Calculated properties

Q: What does r²SCAN give for the F_i–S_O center in low quartz (silicon(IV) oxide) (charge state -1) (remark: such values missed their lab check)?
A: The defect-induced change in the 1s binding energy of one oxygen atom 1.6 Å from the center of the defect (initial-state model, relative to the perfect crystal) is -1.43 eV, the defect-induced change in the 1s binding energy of one oxygen atom 1.7 Å from the center of the defect (initial-state model, relative to the perfect crystal) is -1.51 eV, the defect-induced change in the 1s binding energy of one oxygen atom 1.8 Å from the center of the defect (initial-state model, relative to the perfect crystal) is -1.32 eV, the defect-induced change in the 1s binding energy of one oxygen atom 3.5 Å from the center of the defect (initial-state model, relative to the perfect crystal) is -0.91 eV, the defect-induced change in the 1s binding energy of one oxygen atom 3.6 Å from the center of the defect (initial-state model, relative to the perfect crystal) is -0.90 eV and the defect-induced change in the 1s binding energy of one oxygen atom 4.1 Å from the center of the defect (initial-state model, relative to the perfect crystal) is -0.88 eV.

Q: What does r²SCAN give for Si on Hf's site next to a vacancy of O in HfZrO4 in Pc (polar orthorhombic phase, Hf and Zr in alternate (001) planes, charge 0, on the O site with 2 Hf at 2.04 to 2.13 Å and 1 Zr at 2.17 Å) (remark: such values missed their lab check)?
A: The defect-induced change in the 1s binding energy of one oxygen atom 2.1 Å from the center of the defect (initial-state model, relative to the perfect crystal) is 0.57 eV, the defect-induced change in the 1s binding energy of one oxygen atom 2.2 Å from the center of the defect (initial-state model, relative to the perfect crystal) is 0.54 eV, the defect-induced change in the 1s binding energy of one oxygen atom 2.4 Å from the center of the defect (initial-state model, relative to the perfect crystal) is 0.93 eV, the defect-induced change in the 1s binding energy of one oxygen atom 2.5 Å from the center of the defect (initial-state model, relative to the perfect crystal) is -0.54 eV, the defect-induced change in the 1s binding energy of one oxygen atom 2.6 Å from the center of the defect (initial-state model, relative to the perfect crystal) is -0.47 eV and the defect-induced change in the 1s binding energy of one oxygen atom 3.0 Å from the center of the defect (initial-state model, relative to the perfect crystal) is 0.18 eV.

Task: estimate the r²SCAN result for S on O's site next to interstitial Zn in wurtzite ZnO in P63mc (charge +2) (remark: such values missed their lab check).
Answer: initial-state contribution to the O 1s XPS binding-energy shift from the pristine crystal, averaged over 2 atoms 2.4 Å from the defect centre 1.35 eV, initial-state contribution to the O 1s XPS binding-energy shift from the pristine crystal, averaged over 2 atoms 2.6 Å from the defect centre 1.17 eV, defect-induced change in the 1s binding energy of one oxygen atom 3.2 Å from the center of the defect (initial-state model, relative to the perfect crystal) 1.40 eV and defect-induced change in the 1s binding energy of one oxygen atom 3.9 Å from the center of the defect (initial-state model, relative to the perfect crystal) 0.70 eV

Task: estimate the r²SCAN result for the N_O–Ge_Ga center in monoclinic gallium sesquioxide (charge state 0, Ga site with 4 O neighbours at 1.84–1.87 Å and O site with 4 Ga neighbours at 1.87–2.07 Å) (remark: such values missed their lab check).
Answer: initial-state contribution to the O 1s XPS binding-energy shift from the pristine crystal, averaged over 2 atoms 2.3 Å from the defect centre 0.59 eV, defect-induced change in the 1s binding energy of one oxygen atom 2.4 Å from the center of the defect (initial-state model, relative to the perfect crystal) 0.54 eV, initial-state contribution to the O 1s XPS binding-energy shift from the pristine crystal, averaged over 4 atoms 3.0 Å from the defect centre -0.14 eV and initial-state contribution to the O 1s XPS binding-energy shift from the pristine crystal, averaged over 3 atoms 3.4 Å from the defect centre -0.25 eV

Task: estimate the r²SCAN result for the O_i–O_i center in m-hafnium(IV) oxide (charge state +2) (remark: such values missed their lab check).
Answer: defect-induced change in the 1s binding energy of one oxygen atom 0.4 Å from the center of the defect (initial-state model, relative to the perfect crystal) 3.62 eV, initial-state O 1s ΔBE referenced to the defect-free host (1 atom, distance to defect center 1.9 Å, algebraic minimum over 2 nonequivalent sites at that distance) 2.43 eV, initial-state chemical shift of the oxygen 1s binding energy, referenced to the perfect lattice, for the atom with the higher value of 2 distinct kinds lying 1.9 Å from the centre of the defect 5.90 eV, defect-induced change in the 1s binding energy of one oxygen atom 2.6 Å from the center of the defect (initial-state model, relative to the perfect crystal) 0.41 eV, defect-induced change in the 1s binding energy of one oxygen atom 2.7 Å from the center of the defect (initial-state model, relative to the perfect crystal) 3.75 eV and initial-state chemical shift of the oxygen 1s binding energy, referenced to the perfect host, for the atom with the 3rd highest value among 3 distinct kinds located 2.9 Å from the centre of the defect 0.45 eV

Q: What does r²SCAN give for the F_i–Cl_O center in m-zirconium(IV) oxide (net charge +2, at the O lattice position having 3 Zr atoms 2.05 to 2.16 Å away) (remark: such values missed their lab check)?
A: The defect-induced change in the 1s binding energy of one oxygen atom 2.2 Å from the center of the defect (initial-state model, relative to the perfect crystal) is 1.22 eV, the defect-induced change in the 1s binding energy of one oxygen atom 2.5 Å from the center of the defect (initial-state model, relative to the perfect crystal) is 2.23 eV, the defect-induced change in the 1s binding energy of one oxygen atom 2.6 Å from the center of the defect (initial-state model, relative to the perfect crystal) is 0.39 eV, the defect-induced change in the 1s binding energy of one oxygen atom 2.7 Å from the center of the defect (initial-state model, relative to the perfect crystal) is 0.59 eV, the defect-induced change in the 1s binding energy of one oxygen atom 2.8 Å from the center of the defect (initial-state model, relative to the perfect crystal) is 0.57 eV and the defect-induced change in the 1s binding energy of one oxygen atom 3.0 Å from the center of the defect (initial-state model, relative to the perfect crystal) is 0.28 eV.

Q: What does r²SCAN give for Mg_Ti in tetragonal strontium titanium trioxide (charge state -2) (remark: such values missed their lab check)?
A: The initial-state contribution to the O 1s XPS binding-energy shift from the pristine crystal, averaged over 6 atoms 2.0 Å from the defect centre is -0.34 eV.

Task: estimate the r²SCAN result for the C_O–C_Al center in α-aluminum(III) oxide in No. 167 (charge state +3) (remark: such values missed their lab check).
Answer: initial-state O 1s ΔBE referenced to the defect-free host (1 atom, distance to defect center 1.9 Å, algebraic minimum over 2 nonequivalent sites at that distance) 2.77 eV, initial-state chemical shift of the oxygen 1s binding energy, referenced to the perfect lattice, for the atom with the higher value of 2 distinct kinds lying 1.9 Å from the centre of the defect 3.05 eV, initial-state contribution to the O 1s XPS binding-energy shift from the pristine crystal, averaged over 2 atoms 2.0 Å from the defect centre 2.77 eV, defect-induced change in the 1s binding energy of one oxygen atom 2.5 Å from the center of the defect (initial-state model, relative to the perfect crystal) 2.65 eV, defect-induced change in the 1s binding energy of one oxygen atom 2.8 Å from the center of the defect (initial-state model, relative to the perfect crystal) 1.42 eV and defect-induced change in the 1s binding energy of one oxygen atom 2.9 Å from the center of the defect (initial-state model, relative to the perfect crystal) 1.45 eV

Task: estimate the r²SCAN result for the Vac_Ga–Hf_In center in indium gallium zinc oxide in No. 10 (row-ordered Ga/Zn, charge state -2, at the In site coordinated by 6 O (2.15–2.21 Å)) (remark: such values missed their lab check).
Answer: defect-induced change in the 1s binding energy of one oxygen atom 1.3 Å from the center of the defect (initial-state model, relative to the perfect crystal) -1.38 eV, defect-induced change in the 1s binding energy of one oxygen atom 1.5 Å from the center of the defect (initial-state model, relative to the perfect crystal) -1.40 eV, defect-induced change in the 1s binding energy of one oxygen atom 2.7 Å from the center of the defect (initial-state model, relative to the perfect crystal) -0.62 eV, defect-induced change in the 1s binding energy of one oxygen atom 2.8 Å from the center of the defect (initial-state model, relative to the perfect crystal) -0.60 eV, defect-induced change in the 1s binding energy of one oxygen atom 3.1 Å from the center of the defect (initial-state model, relative to the perfect crystal) -0.74 eV and initial-state contribution to the O 1s XPS binding-energy shift from the pristine crystal, averaged over 2 atoms 3.2 Å from the defect centre -1.85 eV

Q: What does r²SCAN give for As on Ge's site next to F on O's site in rutile GeO2 in P42/mnm (charge 0) (remark: such values missed their lab check)?
A: The initial-state contribution to the O 1s XPS binding-energy shift from the pristine crystal, averaged over 2 atoms 2.9 Å from the defect centre is 0.02 eV, the defect-induced change in the 1s binding energy of one oxygen atom 3.0 Å from the center of the defect (initial-state model, relative to the perfect crystal) is 0.36 eV, the initial-state contribution to the O 1s XPS binding-energy shift from the pristine crystal, averaged over 2 atoms 3.4 Å from the defect centre is 0.05 eV, the defect-induced change in the 1s binding energy of one oxygen atom 3.5 Å from the center of the defect (initial-state model, relative to the perfect crystal) is -0.01 eV and the defect-induced change in the 1s binding energy of one oxygen atom 4.4 Å from the center of the defect (initial-state model, relative to the perfect crystal) is 0.34 eV.

Task: estimate the r²SCAN result for Sb on Ti's site in anatase TiO2 in I41/amd (charge +1) (remark: such values missed their lab check).
Answer: initial-state contribution to the O 1s XPS binding-energy shift from the pristine crystal, averaged over 6 atoms 2.0 Å from the defect centre 0.25 eV, defect-induced change in the 1s binding energy of one oxygen atom 3.9 Å from the center of the defect (initial-state model, relative to the perfect crystal) 0.08 eV and initial-state contribution to the O 1s XPS binding-energy shift from the pristine crystal, averaged over 2 atoms 4.8 Å from the defect centre 0.14 eV

Q: What does r²SCAN give for N on O's site next to interstitial H in MgO in Fm-3m (charge 0) (remark: such values missed their lab check)?
A: The initial-state contribution to the O 1s XPS binding-energy shift from the pristine crystal, averaged over 3 atoms 2.6 Å from the defect centre is 0.01 eV, the defect-induced change in the 1s binding energy of one oxygen atom 3.1 Å from the center of the defect (initial-state model, relative to the perfect crystal) is -0.02 eV, the initial-state contribution to the O 1s XPS binding-energy shift from the pristine crystal, averaged over 3 atoms 3.4 Å from the defect centre is -0.05 eV and the initial-state contribution to the O 1s XPS binding-energy shift from the pristine crystal, averaged over 3 atoms 4.0 Å from the defect centre is 0.08 eV.

Q: What does r²SCAN give for a vacancy of O in cubic Y2O3 in Ia-3 (charge +2) (remark: such values missed their lab check)?
A: The defect-induced change in the 1s binding energy of one oxygen atom 4.0 Å from the center of the defect (initial-state model, relative to the perfect crystal) is 0.54 eV and the initial-state contribution to the O 1s XPS binding-energy shift from the pristine crystal, averaged over 2 atoms 4.6 Å from the defect centre is 0.80 eV.

Task: estimate the r²SCAN result for N_O in alpha-tin(II) oxide (charge state -1) (remark: such values missed their lab check).
Answer: initial-state contribution to the O 1s XPS binding-energy shift from the pristine crystal, averaged over 4 atoms 2.8 Å from the defect centre -0.31 eV and initial-state contribution to the O 1s XPS binding-energy shift from the pristine crystal, averaged over 4 atoms 3.8 Å from the defect centre -0.26 eV

Q: What does r²SCAN give for S_O in cubic diindium trioxide (charge state +2) (remark: such values missed their lab check)?
A: The defect-induced change in the 1s binding energy of one oxygen atom 3.5 Å from the center of the defect (initial-state model, relative to the perfect crystal) is 0.96 eV and the defect-induced change in the 1s binding energy of one oxygen atom 3.9 Å from the center of the defect (initial-state model, relative to the perfect crystal) is 1.18 eV.

Task: estimate the r²SCAN result for the N_O–F_O center in cassiterite (tin(IV) oxide) (charge state 0) (remark: such values missed their lab check).
Answer: initial-state contribution to the O 1s XPS binding-energy shift from the pristine crystal, averaged over 4 atoms 2.6 Å from the defect centre -0.05 eV, initial-state contribution to the O 1s XPS binding-energy shift from the pristine crystal, averaged over 4 atoms 3.9 Å from the defect centre 0.16 eV, initial-state contribution to the O 1s XPS binding-energy shift from the pristine crystal, averaged over 3 atoms 4.0 Å from the defect centre -0.14 eV and defect-induced change in the 1s binding energy of one oxygen atom 5.4 Å from the center of the defect (initial-state model, relative to the perfect crystal) 0.18 eV